DFT results

LDA run on Hf3Se4Te2 [P3m1] finished: computed bandgap energy = 0.00 eV
r²SCAN run on B₄P₃Sb [P3m1], ε_[11̄00] = +0.5%, uniaxial (remark: doubtful: the gap is so narrow that the bands may be crossed or inverted) finished: computed bandgap energy = 0.13 eV
HSE06 run on Sr₂RhZn [R3m] finished: computed bandgap energy = 0.00 eV
HSE06 run on Cu3VS3Se [R3m] finished: computed bandgap energy = 1.94 eV
vdW-DF2 run on Cu₂GaGe₃ [P4̄m2] finished: computed bandgap energy = 0.00 eV
PBEsol+D3(BJ) run on CsRb₂As [Fm3̄m] finished: computed bandgap energy = 1.03 eV
r²SCAN run on BaCa3O4 [Cmmm], on the lattice of BaSr3O4 finished: computed bandgap energy = 3.38 eV
GW (G₀W₀@PBEsol) run on Ga₄TeSe₃ [Pm] finished: computed bandgap energy = 1.02 eV
rVV10 run on K2YO6I [Fm-3m], +3% biaxial strain in the (001) plane, other dimensions held finished: computed bandgap energy = 1.45 eV
HSE03 run on ZrTiAg₂Si₄ [P4mm] finished: computed bandgap energy = 0.00 eV
vdW-DF-cx run on Sr₂OIBr [Ima2], +1.5% biaxial strain parallel to (100), zero out-of-plane strain finished: computed bandgap energy = 3.48 eV
PBEsol run on GdScO2 [R-3m] finished: computed bandgap energy = 0.00 eV
mBEEF run on CaLaIr₂ [Fm3̄m] finished: computed bandgap energy = 0.00 eV
SCAN run on zinc-blende cadmium telluride, strained +1.12% in shear between [001] and [110] finished: computed bandgap energy = 0.94 eV; vs experiment: unstrained CdTe (zinc blende, F-43m): band gap = 1.5 eV
HISS run on Ti3Zn2Ga [P4/mmm], +1.5% biaxial strain in the (001) plane finished: computed bandgap energy = 0.00 eV
HSE06 run on RbCdClBr₂ [P2₁/m] finished: computed bandgap energy = 4.27 eV
HSE06 run on Ta₃RuCN₃ [Pm] finished: computed bandgap energy = 0.00 eV
LDA run on zirconium ditelluride [R3̄m], biaxially strained by -1% in the (0001) plane finished: computed bandgap energy = 0.00 eV
HSE06 run on SrCa2As2 [P-3m1], +2.4% biaxial strain in the (0001) plane finished: computed bandgap energy = 2.03 eV
DD-r²SCANH run on Mg3CdS4 [R-3m], on the lattice of Mg3ZnS4 finished: computed bandgap energy = 3.64 eV
rSCAN run on Zn₆SnO₈ [Fm3̄m] finished: computed bandgap energy = 1.72 eV
HSE06 run on AgGeSiP3 [Cm] (remark: doubtful) finished: computed bandgap energy = 0.34 eV
HSE06 run on PtPd₂In₃ [P4/mmm] finished: computed bandgap energy = 0.00 eV
TPSS run on CaZrZnGa [F4̄3m] finished: computed bandgap energy = 0.00 eV
HISS run on Nb2W4Mo3 [P-3m1] finished: computed bandgap energy = 0.00 eV
PBEsol run on OsAsSb [Pmn2₁] finished: computed bandgap energy = 0.51 eV
PBEsol run on ScCoNiB₂ [I4̄m2] finished: computed bandgap energy = 0.00 eV
r²SCAN run on RbKLiTiOF₅ [Imm2] finished: computed bandgap energy = 4.42 eV
HSE06+D3(BJ) run on H₄SnP₂F₂ [C2/m], biaxially strained by -1% in the (001) plane finished: computed bandgap energy = 2.23 eV
PBEsol run on Sr₄Sc₄In₃Ga [I4mm], ε_[110] = +2%, uniaxial finished: computed bandgap energy = 0.00 eV
optB88-vdW run on YAu₂Ga₃ [P6/mmm], in the YRh₂Ga₃ lattice finished: computed bandgap energy = 0.00 eV
HSE06 run on WC-type tantalum nitride finished: computed bandgap energy = 0.00 eV; vs experiment: TaN (ε, hexagonal, P-62m): band gap = 0 eV (a metal, no gap)